{"formula": "bare W(110)", "case": "tris(cyclopentadienyl)lanthanum adsorbed on a full inhibitor layer of butanethiol (bound by BuSH → C4H9S* + ½ H2; 6.1 per nm²), 1.48 nm² cell", "xc": "transition-state theory on rev-vdW-DF2//r2SCAN+rVV10", "remark": "not checked against measurements; with estimated vibrations", "base-10 logarithm of the rate constant for desorption of the intact molecule in s⁻¹ at 150 °C": 12.5}
{"formula": "a-Al₂O₃ (7.2 OH/nm²)", "case": "H2O adsorbed on a full inhibitor layer of butylphosphonic acid (bound by BuPO3H2 + OH* → PC4H10O3* + H2O; 5.4 per nm²), cell footprint 1.11 nm²", "xc": "transition-state theory on optB88-vdW//r2SCAN+rVV10", "remark": "r2SCAN+rVV10 missed its lab check on layers' densities and losses; one patch of a glass that a learned potential made; the reference surface relaxed to a lower form; the slab has a lower form", "base-10 logarithm of the rate constant for desorption of the intact molecule in s⁻¹ at 150 °C": 12.8}
{"formula": "OH-terminated amorphous TiO₂ (4.1 OH per nm²) carrying O-Ru(C₅H₅)(CO)₂* formed via O-H* + RuCpEt(CO)2 → O-Ru(C₅H₅)(CO)₂* + C₂H₆", "case": "H2 adsorbed, cell footprint 1.46 nm²", "xc": "transition-state theory on optB88-vdW//r2SCAN+rVV10", "remark": "not checked against measurements; one patch of a glass that a learned potential made", "base-10 logarithm of the rate constant for desorption of the intact molecule in s⁻¹ at 150 °C": 12.9, "base-10 logarithm of the rate constant for desorption of the intact molecule in s⁻¹ at 250 °C": 12.9, "base-10 logarithm of the rate constant for desorption of the intact molecule in s⁻¹ at 350 °C": 13.0, "base-10 logarithm of the rate constant for desorption of the intact molecule in s⁻¹ at 450 °C": 13.0}
{"formula": "bare TiN(100)", "case": "Mo(CO)6 adsorbed on a full inhibitor layer of butylphosphonic acid (bound by BuPO3H2 → PC4H10O3* + ½ H2; 5.6 per nm²), less one molecule per cell,, 1.78 nm² cell", "xc": "transition-state theory on rev-vdW-DF2//r2SCAN+rVV10", "remark": "not checked against measurements; its electronic state is in doubt; with estimated vibrations", "base-10 logarithm of the rate constant for desorption of the intact molecule in s⁻¹ at 150 °C": 12.3}
{"formula": "a-Si₂N₂O with NH₂, OH and NH surface densities of 1.7, 3.4 and 3.4 nm⁻²", "case": "tetrakis(dimethylamido)hafnium adsorbed on a full inhibitor layer of (dimethylamino)trimethylsilane (bound by SiMe3(NMe2) + H* → SiC3H9* + C2H7N; 2.5 per nm²), cell footprint 1.18 nm²", "xc": "transition-state theory on r2SCAN+rVV10", "remark": "not checked against measurements; one patch of a glass that a learned potential made; the slab has a lower form; with estimated vibrations", "base-10 logarithm of the rate constant for desorption of the intact molecule in s⁻¹ at 150 °C": 12.2}
{"formula": "H-terminated Si₀.₅Ge₀.₅(100)-(2×1) (one H per dimer atom)", "case": "Si3H8 adsorbed, cell footprint 1.22 nm²", "xc": "transition-state theory on rev-vdW-DF2//r2SCAN+rVV10", "remark": "not checked against measurements; one random arrangement of the alloy", "base-10 logarithm of the rate constant for desorption of the intact molecule in s⁻¹ at 150 °C": 12.9}
{"formula": "a-HfO₂/O-Co(C₅H₅)* with 6.7 OH nm⁻², formed via O-H* + CoCp2 → O-Co(C₅H₅)* + CpH", "case": "H2 adsorbed, cell footprint 1.19 nm²", "xc": "transition-state theory on optB88-vdW//r2SCAN+rVV10", "remark": "not checked against measurements; one patch of a glass that a learned potential made; the precursor's own reaction is doubtful; the reference surface relaxed to a lower form", "base-10 logarithm of the rate constant for desorption of the intact molecule in s⁻¹ at 150 °C": 12.5, "base-10 logarithm of the rate constant for desorption of the intact molecule in s⁻¹ at 250 °C": 12.6, "base-10 logarithm of the rate constant for desorption of the intact molecule in s⁻¹ at 350 °C": 12.5, "base-10 logarithm of the rate constant for desorption of the intact molecule in s⁻¹ at 450 °C": 12.5}
{"formula": "a-Ta₂O₅ (4.7 OH/nm²)", "case": "MoCl5 adsorbed on a full inhibitor layer of ethanol (bound by EtOH + OH* → C2H5O* + H2O; 4.7 per nm²), less one molecule per cell,, cell footprint 1.27 nm²", "xc": "transition-state theory on optB88-vdW//r2SCAN+rVV10", "remark": "not checked against measurements; it binds more strongly between the inhibitors; one patch of a glass that a learned potential made; rates may be too high at low temperature; the slab has a lower form; with estimated vibrations", "base-10 logarithm of the rate constant for desorption of the intact molecule in s⁻¹ at 250 °C": 5.2, "base-10 logarithm of the rate constant for desorption of the intact molecule in s⁻¹ at 400 °C": 7.7, "base-10 logarithm of the rate constant for desorption of the intact molecule in s⁻¹ at 550 °C": 9.3}
{"formula": "Cu (111), bare", "case": "(1-ethyl-1,4-cyclohexadiene)(ethylbenzene)ruthenium adsorbed on a full inhibitor layer of pyridine (bound by pyridine → C5H4N* + ½ H2; 4.7 per nm²), cell footprint 1.48 nm²", "xc": "transition-state theory on optB88-vdW//r2SCAN+rVV10", "remark": "not checked against measurements; with estimated vibrations", "base-10 logarithm of the rate constant for desorption of the intact molecule in s⁻¹ at 150 °C": 9.6, "base-10 logarithm of the rate constant for desorption of the intact molecule in s⁻¹ at 250 °C": 11.4, "base-10 logarithm of the rate constant for desorption of the intact molecule in s⁻¹ at 350 °C": 12.7}
{"formula": "Ru (0001), bare", "case": "tricarbonyl(trimethylenemethane)ruthenium adsorbed on a full inhibitor layer of butylsilane (bound by SiH3(nBu) → SiC4H10* + H2; 6.3 per nm²), less one molecule per cell,, cell footprint 1.57 nm²", "xc": "transition-state theory on optB88-vdW//r2SCAN+rVV10", "remark": "not checked against measurements; the reference layer relaxed to a lower form; with estimated vibrations", "base-10 logarithm of the rate constant for desorption of the intact molecule in s⁻¹ at 150 °C": 12.0}
{"formula": "hydroxylated (0001) face of hexagonal La₂O₃ at an areal OH density of 10.0 nm⁻²", "case": "MoO2Cl2 adsorbed on a full inhibitor layer of butanethiol (bound by BuSH + OH* → C4H9S* + H2O; 5.8 per nm²), less one molecule per cell,, cell footprint 1.20 nm²", "xc": "transition-state theory on optB88-vdW//r2SCAN+rVV10", "remark": "not checked against measurements; the slab has a lower form; the surface has many forms, and lower ones may exist; with estimated vibrations", "base-10 logarithm of the rate constant for desorption of the intact molecule in s⁻¹ at 250 °C": 11.0, "base-10 logarithm of the rate constant for desorption of the intact molecule in s⁻¹ at 400 °C": 12.2, "base-10 logarithm of the rate constant for desorption of the intact molecule in s⁻¹ at 550 °C": 13.0}
{"formula": "amorphous MoO3 with 4.1 OH per nm² (a model of molybdenum's native oxide), carrying the product of Mo(MeCp)(CO)2(NO) → Mo(MeCp)(CO)(NO)* + CO", "case": "H2 adsorbed, 1.46 nm² cell", "xc": "transition-state theory on HSE06-D3(BJ)//r2SCAN+rVV10", "remark": "not checked against measurements; its electronic state is in doubt; one patch of a glass that a learned potential made; the precursor's own reaction is doubtful", "base-10 logarithm of the rate constant for desorption of the intact molecule in s⁻¹ at 150 °C": 12.9, "base-10 logarithm of the rate constant for desorption of the intact molecule in s⁻¹ at 250 °C": 12.9, "base-10 logarithm of the rate constant for desorption of the intact molecule in s⁻¹ at 350 °C": 13.0, "base-10 logarithm of the rate constant for desorption of the intact molecule in s⁻¹ at 450 °C": 13.0}
{"formula": "amorphous WO3 with 4.1 OH per nm² (a model of tungsten's native oxide)", "case": "MoCl5 adsorbed on a full inhibitor layer of trimethoxy(propyl)silane (bound by Si(nPr)(OMe)3 + H* → SiC5H13O2* + CH4O; 2.0 per nm²), 1.46 nm² cell", "xc": "transition-state theory on optB88-vdW//r2SCAN+rVV10", "remark": "not checked against measurements; one patch of a glass that a learned potential made; with estimated vibrations", "base-10 logarithm of the rate constant for desorption of the intact molecule in s⁻¹ at 250 °C": 11.0, "base-10 logarithm of the rate constant for desorption of the intact molecule in s⁻¹ at 400 °C": 12.2, "base-10 logarithm of the rate constant for desorption of the intact molecule in s⁻¹ at 550 °C": 13.0}
{"formula": "a-SiO₂ (4.1 OH/nm²)", "case": "bis(N,N'-diisopropylacetamidinato)cobalt adsorbed on a full inhibitor layer of (dimethylamino)trimethylsilane (bound by SiMe3(NMe2) + H* → SiC3H9* + C2H7N; 2.8 per nm²), cell footprint 1.45 nm²", "xc": "transition-state theory on HSE06-D3(BJ)//r2SCAN+rVV10", "remark": "not checked against measurements; one patch of a glass that a learned potential made; the slab has a lower form; with estimated vibrations", "base-10 logarithm of the rate constant for desorption of the intact molecule in s⁻¹ at 150 °C": 11.0, "base-10 logarithm of the rate constant for desorption of the intact molecule in s⁻¹ at 250 °C": 12.7}
{"formula": "Mo (110), bare", "case": "Mo(CO)6 adsorbed on a full inhibitor layer of butyltrihydroxysilane (bound by Si(nBu)(OH)3 → SiC4H11O3* + ½ H2; 5.2 per nm²), cell footprint 1.54 nm²", "xc": "transition-state theory on optB88-vdW//r2SCAN+rVV10", "remark": "not checked against measurements; the reference layer relaxed to a lower form; with estimated vibrations", "base-10 logarithm of the rate constant for desorption of the intact molecule in s⁻¹ at 150 °C": 11.3, "base-10 logarithm of the rate constant for desorption of the intact molecule in s⁻¹ at 250 °C": 12.3, "base-10 logarithm of the rate constant for desorption of the intact molecule in s⁻¹ at 350 °C": 13.0}
{"formula": "Cu2O(100) with 5.6 bridging OH per nm² (a model of copper's native oxide), carrying the product of Ru(C6H6)(chd) → C12H13Ru* + H* (by C-H scission, and then H2O leaves to the gas, taking the surface's OH with it)", "case": "H2 adsorbed, cell footprint 1.43 nm²", "xc": "transition-state theory on rev-vdW-DF2//r2SCAN+rVV10", "remark": "not checked against measurements; the precursor's own reaction is doubtful", "base-10 logarithm of the rate constant for desorption of the intact molecule in s⁻¹ at 450 °C": 13.1}